Computed values

Compound; Method; Remark; Reaction threshold energy from thermochemistry at 0 K [eV]
dissociative ionization of gaseous Mo(C6H6)(CO)2 to Mo(C6H6)(CO)⁺ + CO + 2e⁻ by electron impact; PBE0-D3(BJ)//ωB97X-D3(BJ); not checked against measurements; 8.62
the gas-phase dissociative electron attachment e⁻ + PO2H → P(O)H⁻ + O; CCSD(T)//ωB97X-D3(BJ); not checked against measurements; 4.76